First-principles data

With PET-OMat-S (machine-learned potential), we obtain for a neutral vacancy on the Ge sublattice (V(Ge)) (site 2 of 4) in Y3Mn2Ge7 (yttrium manganese germanide) (P2/m) (24-atom cell, from the pure elements) a formation energy of 2.05 eV. Calculations on a neutral vacancy on the Ti sublattice (V(Ti)) (10-fold site) in Ti3Co5 intermetallic (Pbam) (32-atom cell, Ti-rich) with SOGGA (remark: doubtful: it includes the strain energy of another functional's geometry) yield a formation energy of 3.47 eV. Calculations on a neutral In-on-Cu antisite defect (In(Cu)) in InCuHfSe3 (indium copper hafnium selenide) (Cmcm) (36-atom cell, from the pure elements) with r2SCAN meta-GGA (remark: doubtful) yield a formation energy of 2.10 eV. Calculations on a neutral In-on-Pd antisite defect (In(Pd)) (next to 4 In and 8 Pd) in HfPd6In intermetallic (P4/mmm) (32-atom cell, from the pure elements) with SOGGA yield a formation energy of -0.19 eV. Calculations on a neutral Te vacancy (next to 2 Mo and 1 W) in WMo3S4Te4 (Pmm2) (24-atom cell, from the pure elements) with r2SCAN+rVV10 yield a formation energy of 2.84 eV. With rev-vdW-DF2, we obtain for a neutral vacancy on the C sublattice (V(C)) (next to 3 Al and 3 Ta) in Al4Ta2C5 (aluminum tantalum carbide) (C2/m) (33-atom cell, from the pure elements) (remark: doubtful: it includes the strain energy of another functional's geometry) a formation energy of 1.35 eV. Calculations on a neutral C interstitial (C(i)) in Ti2NbC2N (I4mm) (30-atom cell, from the pure elements) with r2SCAN meta-GGA yield a formation energy of 4.92 eV. Calculations on a neutral vacancy on the In sublattice (V(In)) in a sheet of InSbSSe2 (35-atom cell, from the pure elements) with r2SCAN+D3(BJ) (remark: doubtful: it includes the strain energy of another functional's geometry) yield a formation energy of 3.94 eV. With DFT-LDA, we obtain for a neutral vacancy on the C sublattice (v(C)) (next to 2 Hf, 3 Ta and 1 V) in HfTa4VC4 (hafnium tantalum vanadium carbide) (P2/m) (30-atom cell, from the pure elements) (remark: doubtful: it includes the strain energy of another functional's geometry) a formation energy of 2.51 eV. Calculations on a neutral Ta-on-Ru antisite defect (Ta(Ru)) (8-fold site) in Ti3TaRu4 intermetallic (P4/mmm) (32-atom cell, from the pure elements) with DFT (PBEsol) yield a formation energy of 1.51 eV. Calculations on a neutral vacancy on the S sublattice (V(S)) (site 4 of 5) in ordered Hg0.6Zn0.4S (Cm) (30-atom cell, from the pure elements) with DFT (PBEsol) yield a formation energy of 1.17 eV. Calculations on a neutral vacancy on the Pt sublattice (V(Pt)) (site 2 of 3) in Pt5Pd3 intermetallic (P4/mmm) (32-atom cell, Pt-rich) with r2SCAN meta-GGA yield a formation energy of 0.76 eV. With MACE-MPA-0 (machine-learned potential), we obtain for a neutral vacancy on the Ge sublattice (V(Ge)) in Mn4FeGe3 (manganese iron germanide) (P-31m) (32-atom cell, from the pure elements) a formation energy of 2.04 eV. With r2SCAN+SOC, we obtain for a neutral vacancy on the Sr sublattice (V(Sr)) in SrLaSi4 (strontium lanthanum silicide) (I-4m2) (30-atom cell, from the pure elements) (remark: doubtful: it includes the strain energy of another functional's geometry) a formation energy of 3.12 eV. With HSE06 hybrid DFT, we obtain for a neutral Nb vacancy in a sheet of TaNbAgS4 (28-atom cell, from the pure elements) (remark: doubtful: it includes the strain energy of another functional's geometry) a formation energy of 5.30 eV. With HSE06+D3(BJ), we obtain for a neutral vacancy on the Pt sublattice (V(Pt)) (site 3 of 5) in PtSeTe (P3m1) (45-atom cell, from the pure elements) (remark: doubtful: it includes the strain energy of another functional's geometry) a formation energy of 2.96 eV.